Computed values

crystal; case; theory; remark; result
amorphous SiO2 with 4.1 OH/nm²; "reaction [C4H9O3P]H* + HfI4 → [C4H9O3P]HfI3* + HI at a full inhibitor layer of butylphosphonic acid (bound by BuPO3H2 + OH* → PC4H10O3* + H2O; 3.4 per nm²), 1.45 nm² surface unit cell, gas-phase pressure of 10 Pa"; transition-state theory on r2SCAN+rVV10; "not checked against measurements; one patch of a glass that a learned potential made; the slab has a lower form; with estimated vibrations"; "Arrhenius parameter E_a for the rate constant from the adsorbed state at 250 °C 0.23 eV; log10 of the prefactor of the reaction from the adsorbed state in s⁻¹ at 250 °C 13.1; log10 of the rate constant from the adsorbed state in s⁻¹ at 250 °C 10.9; base-10 logarithm of the reactive sticking coefficient, 250 °C 0.0"
the gas-phase dissociation TiF4(C2H4) → TiF4 + C2H4; -; ωB97M-V//ωB97X-D3(BJ); not checked against measurements; D_0 0.15 eV